Computed values

| formula | system | theory | remark | result |
|---|---|---|---|---|
| 3-atom Co cluster on TiN(111) terminated by a complete F layer at the positions of the next N layer | prior to any reaction with the substrate | r²SCAN+rVV10 | this method missed its lab check; rests on an intact structure that is metastable against reacting with the surface; an idealized termination | energy of the heaped or upright form less the flat-lying form -0.08 eV |
| a-Si₃N₄ with an areal density of 4.3 per nm² for NH₂ and 4.3 per nm² for NH | reaction Ru(tmm)(CO)3 → Ru(tmm)(CO)2* + CO (Ru(tmm)(CO)3 = tricarbonyl(trimethylenemethane)ruthenium) at a full inhibitor layer of HCOOH (bound by HCOOH + NH2* → CHO2* + NH3; 4.3 per nm²), 10 Pa gas pressure, 1.16 nm² cell | transition-state theory on optB88-vdW//r²SCAN+rVV10 | not checked against measurements; an unconfirmed saddle; its edge-sharing tetrahedra may be unusually reactive; one patch of a glass that a learned potential made; the slab has a lower form; with estimated vibrations | log10 of the net rate per site in s⁻¹ at 150 °C, for this reaction in the absence of competing ones -11.1; log10 of the net rate per site in s⁻¹ at 250 °C, for this reaction in the absence of competing ones -9.0; log10 of the net rate per site in s⁻¹ at 350 °C, for this reaction in the absence of competing ones -7.6 |
| amorphous In-Ga mixed oxide with a molar In-to-Ga ratio of 1:2 | O atom (bonded to 3 Ga at 1.83 to 2.06 Å), pristine, quenched model 2 | LAK on r²SCAN geometries | such values missed their lab check; a learned potential made the glass | ¹⁷O quadrupole coupling C_Q (eQV_zz/h) 4.81 MHz |
| TiO₂ (structure type α-PbO₂) with Te-for-Ti substitution at a level of 2 Te per 8 f.u. | single quasi-random supercell, zero stress | DFT-LDA | the same calculation in r2SCAN+rVV10 missed its lab check; these methods wrongly put other TiO2 phases below rutile; the α-PbO2-type cell's phonons weren't tested | energy with the rutile phase taken as zero -47.2 meV per formula unit |